First-principles data

Within r2SCAN+rVV10, a free-standing (010) film of 6 cation layers cut from monoclinic (P21/c) HfO2 (with 2 H2O taken up on each face per 26 Å² cell) (remark: not checked against measurements) is found to have an energy with respect to the bulk monoclinic (P21/c) phase and isolated H2O at 0 K of -48.4 meV per cation.
a free-standing (001) slab of monoclinic (P21/c) ZrO2 with 6 cation layers (with 4 H2O taken up on each face per 27 Å² cell) was studied in LDA on r2SCAN+rVV10 geometries (remark: not checked against measurements), where its energy with respect to the bulk monoclinic (P21/c) phase and isolated H2O at 0 K equals -479.2 meV per cation.